Simulation summary

* amorphous HfO2 with 6.7 OH per square nanometre, following O-H* + MoO2Cl2 → O-MoO2Cl* + HCl, reaction MoO2Cl* + H2 → MoHOCl(OH)*, supercell area of 1.19 nm²: ωB97M-V//r²SCAN+rVV10 (remark: not checked against measurements; a lower path may exist; one patch of a glass that a learned potential made) activation barrier (from the adsorbed state) 1.54 eV, transition-state energy (relative to the separated reactants) 1.42 eV
* 4H-SiC (P63mc), Li incorporated on the Si sublattice (Li_{Si}), 4H structure, k site of the Si sublattice, charge state 0, 2S = 3, directional average: PBEsol (partly with r²SCAN force constants) + T-matrix and Boltzmann transport (remark: the same calculation in r2SCAN missed its lab check; leaves out scattering by the defect's spin or reorientation; the change in the bonds probably reaches beyond the atoms calculated; from a small supercell, whose images affect the defect strongly) lattice thermal conductivity at 300 K (1e17 defects/cm³) 424 W/(m K), lattice thermal conductivity at 300 K (1e18 defects/cm³) 414 W/(m K), lattice thermal conductivity at 300 K (1e19 defects/cm³) 345 W/(m K), lattice thermal conductivity at 300 K (1e20 defects/cm³) 178 W/(m K)
* α′-Ag3In (Pm-3m): PBEsol (remark: not checked against measurements) product ρλ of resistivity and mean free path (constant mean free path) 9.00 ×10⁻¹⁶ Ω m²
* decomposition of adsorbed CCHCHCO to adsorbed CHCHC and adsorbed CO on the Ni(111) surface: optB88-vdW//rev-vdW-DF2 (remark: not checked against measurements) reaction energy (each species adsorbed separately) -0.57 eV
* the gas-phase dissociation SnFCl3 → SnFCl2 + Cl: B2GP-PLYP-D3(BJ)//ωB97X-D3(BJ) (remark: not checked against measurements) bond dissociation energy at 0 K 3.50 eV
* bare Cu(100) surface, ordered monolayer of the amine C4H11N (R-NH2 → RNH2*, R = butyl), Γ = 3.94 molecules nm⁻², 1/cell: BEEF-vdW on rev-vdW-DF2 geometries (remark: not checked against measurements) reaction energy per molecule (from the uncoated surface and the gas, negative if favourable) -0.55 eV, work function of the uncoated surface 4.73 eV
* amorphous SiO2 with 4.1 OH per nm², carrying the product of O-H* + Ru(dmpd)2 → O-Ru(dmpd)* + Hdmpd, H2 adsorbed, supercell area of 1.45 nm²: r²SCAN+rVV10 (remark: one patch of a glass that a learned potential made; the precursor's own reaction is doubtful; the slab has a lower form) change in the cell's dipole moment on adsorption (positive if its positive end points outward) 0.02 e Å, zero-point correction to the adsorption energy 0.17 eV, harmonic entropy of adsorption (250 °C, 1 bar) -124 J/(mol K)
* gaseous Al(nPr)Cl2, name: dichloro(propyl)aluminium: ωB97M-V without VV10//ωB97X-D3(BJ) dipole moment 2.50 D
* amorphous In-Ga-Zn oxide (In:Ga:Zn = 2:1:3), Zn atom (neighbours O at 1.88, 1.91, 1.94 and 2.12 Å; nearest metal Ga at 2.88 Å; 2.39 Å from the defect) at interstitial H (charge +1; as a hydroxyl; nearest metals Zn at 2.4 Å, Zn at 2.4 Å, In at 2.7 Å, In at 2.8 Å and In at 2.8 Å): LAK on r²SCAN geometries (remark: such values missed their lab check; a learned potential made the glass) quadrupole coupling C_Q of ⁶⁷Zn -24.3 MHz, field-gradient asymmetry η 0.87
* gas-phase reaction PI3 + H2O → PI2(OH) + HI: ωB97M-V//PBE0-D3(BJ) (remark: not checked against measurements) reaction enthalpy at 298 K -5.9 kJ/mol, Gibbs energy of reaction at 298 K and 1 bar -7 kJ/mol, Gibbs energy of reaction at 500 K and 1 bar -9 kJ/mol, Gibbs energy of reaction at 700 K and 1 bar -12 kJ/mol
* reaction Co(Me-amd)2(g) + 2 SiH4(g) → CoSi2(s) + 2 CH3NC(CH3)NCH2(g) + 5 H2(g), Me-amd: N,N'-dimethylacetamidinate: ωB97M-V with measured sublimation enthalpies and rev-vdW-DF2's formation energy of the solid (remark: this method missed its lab check) reaction enthalpy at 298 K -0.21 eV
* HCO adsorbed on the Rh(111) surface precovered with 3.0 × 10^14 CH2CHCH2/cm², A = 1.01 nm²: optB88-vdW//rev-vdW-DF2 (remark: the same calculation in rev-vdW-DF2 missed its lab check on clean surfaces) formation energy (against CH4(g), H2O(g) and H2(g)) 1.12 eV
* polar orthorhombic Hf0.5Zr0.5O2 (space group 29) with a cation-site Si fraction of 6.25%, epitaxial constraint: polar phase (001), biaxial strain -1%, orientation of lowest energy for this phase, 1 SQS, Hf15Zr15Si2O64: r2SCAN (remark: not checked against measurements) shortest edge of the pseudocubic cell 4.984 Å, middle edge of the pseudocubic cell 5.054 Å, longest edge of the pseudocubic cell 5.267 Å
* the aqueous cleavage of the Si-Si bond of SiH(OH)-Si on an edge of a ten-atom cage cut from silicon and capped with H, as on a (100) face (a cluster model of silicon) by HF2⁻, 3 further explicit waters, etchant at 1 mol/L, associative path: LC-ωPBE-D3(BJ)/SMD//B3LYP-D4 (remark: this method missed its lab check; the vibrations don't confirm a saddle) Gibbs energy barrier at 25 °C (largest rise from the reactants or any minimum reached first) 82.2 kJ/mol, log10 of the Eyring rate per bond in s⁻¹ (25 °C, 1 mol/L of etchant) -1.6
* reaction IrF6(g) + 3/2 SiHCl3(g) + 3/2 H2(g) → Ir(s) + 3/2 SiF4(g) + 9/2 HCl(g): optB88-vdW//rev-vdW-DF2 (remark: this method missed its lab check, putting depositions too far uphill) electronic reaction energy -9.88 eV, reaction free energy with each gas at 1 bar (200 °C) -11.18 eV, reaction free energy with each gas at 1 bar (300 °C) -11.44 eV, reaction free energy with each gas at 1 bar (400 °C) -11.71 eV
* gaseous MoH2F2, name: difluorodihydridomolybdenum: ωB97M-V//ωB97X-D3(BJ) (remark: a ground state's spin is unsure) change in the cation's energy on relaxing from the neutral's geometry (the cation is rearranged) -0.71 eV, change in the anion's energy on relaxing from the neutral's geometry -0.24 eV
* gaseous Sn(allyl)2⁻, doublet, rearranged, anion of: bis(allyl)tin: ωB97X-D3(BJ) zero-point energy 3.759 eV
* amorphous Al2O3 with 7.2 OH per nm², reaction [C2H5O]* + Ru(tmm)(CO)3 → [C2H5O]Ru(tmm)(CO)2* + CO (Ru(tmm)(CO)3 = tricarbonyl(trimethylenemethane)ruthenium) at a full inhibitor layer of ethanol (bound by EtOH + OH* → C2H5O* + H2O; 5.4 per nm²), 1.11 nm² cell, gas at 10 Pa: transition-state theory on optB88-vdW//r²SCAN+rVV10 (remark: not checked against measurements; one patch of a glass that a learned potential made; the slab has a lower form; with estimated vibrations) log10 of the net rate per site in s⁻¹, ignoring competing reactions (150 °C) -17.5, log10 of the net rate per site in s⁻¹, ignoring competing reactions (250 °C) -14.4, log10 of the net rate per site in s⁻¹, ignoring competing reactions (350 °C) -12.4
* substrate-free Hf0.5Zr0.5O2 film 6 cation layers thick, cut parallel to the (010) plane of the monoclinic P21/c crystal, hafnium and zirconium occupying alternate planes, 2 NH3 added to each face of the 27 Å² cell: one-shot HSE06 on r²SCAN+rVV10 orbitals and geometries (remark: not checked against measurements; sensitive to the arrangement of H; the k-mesh can miss a band edge) electron affinity (from the bulk band edge, face with the higher vacuum level) 0.09 eV, electron affinity (from the bulk band edge, face with the lower vacuum level) 0.01 eV
* O vacancy with added N near the amorphous Al2O3/amorphous InGaZn4O7 interface, depth in a-InGaZn4O7 = 1.0 Å, relative to interface 1: TASK (remark: one site in one model; a metastable level in HSE06; the glass itself may hold the carrier; includes a wider rearrangement of the stack; the same calculation in HSE06 missed its lab check) transition level above valence band of amorphous InGaZn4O7 (+2/+1) 0.84 eV
* N3≡Si• dangling bond near the Si3N4/Al0.25Ga0.75N polar-face interfaces, 5.1 Å into the amorphous Si3N4 from interface 2, the N face, (000-1), of Al0.25Ga0.75N against Si3N4, total charge +1, reaction: Si-H + H on an anion → bare Si + H2: r2SCAN (remark: one path at one site in one model; the H2 is bound to the site; the reactants have a lower arrangement; not checked against measurements) energy of the initial state relative to the neutral dangling bond alone, H2 in the gas and a hole at the valence edge of Al0.25Ga0.75N -2.75 eV
* antiparallel bilayer of HfSe2 with its upper layer shifted 5/12 of the cell's long diagonal from AbC CbA stacking, at +2% biaxial strain, sites lettered from the bottom, anions in capitals, AbC AcB is at 1/3: r²SCAN+rVV10 (remark: not checked against measurements) energy relative to AbC AcB stacking 7.77 meV per unit cell, interlayer spacing between the facing atomic planes 3.250 Å, electrostatic potential step (vacuum above minus below) 32.0 mV
* the reaction MoOCl4(g) + 3/2 N2H4(g) → Mo(s) + 3/2 N2(g) + 4 HCl(g) + H2O(g): r²SCAN+rVV10//rev-vdW-DF2 (remark: this method missed its lab check, putting depositions too far uphill) electronic reaction energy 0.60 eV, reaction free energy with each gas at 1 bar (200 °C) -2.55 eV, reaction free energy with each gas at 1 bar (300 °C) -3.10 eV, reaction free energy with each gas at 1 bar (400 °C) -3.64 eV
* *CH3I → *CH3 + *I on TaSi2(10-12) (Si-terminated): harmonic transition-state theory on rev-vdW-DF2 (remark: this method missed its lab check on barriers; the surface itself rearranges) log10 of the backward rate constant in s⁻¹ (300 °C, per site at unit coverages) -5.8
* Y2Ni2Ga (Immm), crystal structure from r²SCAN, cell edges a, b, c in order of increasing length: r2SCAN ballistic conductance per area (across the (111) plane) 0.550 ×10¹⁵ S/m²
* gaseous RhCl3⁺, quartet, cation of: rhodium trichloride: ωB97M-V//ωB97X-D3(BJ) (remark: a ground state's spin is unsure) electronic energy of the doublet relative to the quartet -0.04 eV
* BaTiO3 perovskite containing 1 titanium vacancy and 2 oxygen vacancies per 8 formula units, most favorable arrangement found, cell and ions relaxed, space group Cm (No. 8), referred to pseudo-cubic axes a ≤ b ≤ c: PBEsol (remark: not checked against measurements; the cell is polar, so this may be a frozen ferroelectric's response; includes local shifts around the defects) ionic polarization from formal charges 14.0 μC/cm²
* AbC BaC structure of the antiparallel (AP) bilayer with SnSe2 above ZrSe2, stacking listed bottom to top, anions in uppercase, layers strained to a common in-plane lattice constant: optB86b-vdW (remark: not checked against measurements) electrostatic potential step (vacuum above minus below) -56.7 mV, interlayer shear mode of rigid layers 11.8 cm-1, interlayer breathing mode of rigid layers 28.9 cm-1
* non-crystalline SiO2 layer over a non-crystalline InGaZnO4 underlayer, Zn atom (bonded to 4 O at 1.94 to 2.00 Å; 4.1 Å from the defect's centre; 3.1 Å into the amorphous InGaZnO4 from the interface) at a Ga vacancy with added H (charge -2; 2.9 Å into the amorphous InGaZnO4 from the interface) in a stack: HSE06 ΔSCF (remark: atoms' shifts narrowly missed their lab check; one small model of the interface; includes a wider rearrangement of the stack) core-level Zn 2p binding-energy shift (relative to the same atom without the defect) -0.89 eV
* otherwise H-covered Si(110), band of the bend of SiH bonded to three Si (2 modes per cell) at the reacting site before the step SbH3(g) → SbH2* + H* (at two bonded surface atoms (bare Si and bare Si)), 1.3 nm² cell: rev-vdW-DF2 harmonic wavenumber (intensity-weighted mean) 601 cm-1
* Si3H8(ads) → SiH3SiHSiH3(ads) + H(ads) on Si-terminated tetragonal MoSi2(112): rev-vdW-DF2 (remark: this method missed its lab check) activation barrier from the adsorbed reactant 0.38 eV, energy of the transition state relative to the gas-phase reactant -0.16 eV
* PH3 adsorbate on dimerized Si0.5Ge0.5(100), 2×1 reconstruction, every dimer atom carrying exactly one H, 0.82 intact molecules per nm²: r²SCAN+rVV10 (remark: one random arrangement of the alloy) net Bader charge on the adsorbate 0.00 e, vacuum level shift on adsorption -0.13 eV